DFT results

cubic barium fluoride [Fm$\bar{3}$m], cleavage on the (100) plane, CaF2-type lattice, split-layer cleavage with F outermost on each face | DFT-r2SCAN (remark: this cut was chosen for its relaxed work, and a flat one may break fewer bonds) | unrelaxed separation energy at an opening displacement of 0.15 Å 0.041 J m⁻² | unrelaxed separation energy at an opening displacement of 0.3 Å 0.147 J m⁻² | unrelaxed separation energy at an opening displacement of 0.45 Å 0.298 J m⁻² | unrelaxed separation energy at an opening displacement of 0.6 Å 0.473 J m⁻² | unrelaxed separation energy at an opening displacement of 0.71 Å 0.607 J m⁻² | unrelaxed separation energy at an opening displacement of 0.8 Å 0.718 J m⁻²
tetragonal diplatinum silicide [I4/mmm], shear plane (011), shear direction [11$\bar{1}$], remaining stresses zero | DFT-r2SCAN | length of the most stretched Pt–Pt bond at 5.2% shear strain 2.845 Å